DFT results

Sc6CuTeSe (space group P-62m) by MACE-MPA-0 (machine-learned potential) -> cell volume per atom 21.0 Å^3/atom
cubic PbCaRb2Br6 (space group Fm-3m, no. 225) by r²SCAN -> harmonic average of the effective mass of holes over crystal directions 1.140 m0
tetragonal WK4O5 (space group I4, no. 79), under biaxial strain of +2% in the (110) plane by Hartree-Fock (remark: doubtful: the cells may differ in a second way, such as a distortion that only some of them made, so their differences needn't come from the stated change) -> total energy per atom referenced to zero strain -1.890 meV/atom, mean in-plane stress (negative in compression) -0.004 GPa
orthorhombic NbKS3 (space group Amm2, no. 38) by PBEsol (remark: without LO-TO splitting) -> highest optical phonon frequency at Γ 420 1/cm
Ta3MoC4 (space group I4/mmm) by AM05 (remark: doubtful: it includes the strain energy of another functional's geometry) -> formation enthalpy -0.49 eV atom⁻¹
triclinic KHTeO3 (space group P-1, no. 2) by SCAN (remark: doubtful: it includes the strain energy of another functional's geometry) -> formation enthalpy -1.43 eV atom⁻¹
hexagonal Au2Sr2PAs (space group P-6m2, no. 187), uniaxial strain ε = +1.2% along [11-20] by MACE-MPA-0 (machine-learned potential) -> cell volume per atom 24.5 Å^3/atom
triclinic Os2Sb2TeS (space group P-1, no. 2), uniaxial strain ε = -2.4% along [010] by HSE06 -> calculated E_g 1.31 eV
trigonal Pt4TiSSe9 (space group P3m1, no. 156) by r2SCAN+rVV10 -> calculated density 8.086 g/cm3, nearest-neighbor distance averaged over all atoms 2.509 angstrom, a-axis length 3.687 angstrom, lattice constant c 27.40 angstrom, average of the 6 shortest interatomic distances from the Ti site 2.539 angstrom
cubic AuRh3 (space group Pm-3m, no. 221) by r²SCAN -> cell volume per atom 14.7 Å^3/atom
triclinic C20H14N2O8 (space group P-1, no. 2) by HSE06+D3(BJ) -> calculated E_g 2.24 eV
IrB (space group Cmcm), +3% biaxial strain in the (010) plane by MACE-MPA-0 (machine-learned potential) -> cell volume per atom 11.5 Å^3/atom
rhombohedral Li3Mg4Ge (space group R-3m, no. 166), at the lattice parameters of Mg4Ag3Ge by SCAN -> near-Fermi-level density of states (DOS, window half-width ≈ 0.2 eV) 0.320 states/eV per atom
orthorhombic C6H2Cl2N2O (space group P2_12_12_1, no. 19), at the lattice parameters of C6H2Br2N2O by TASK (remark: doubtful) -> CBM effective mass 5.75 m0
tetragonal Au2LaSbAs (space group P4/nmm, no. 129), at the lattice parameters of LaPd2SbAs by HSE06 (remark: doubtful) -> near-Fermi-level density of states (DOS, window half-width ≈ 0.2 eV) 0.186 states/eV per atom
La2NiPtO6 (space group C2/m), spins up-up-down by HSE06 -> net magnetic moment μ 0.07 Bohr magnetons per atom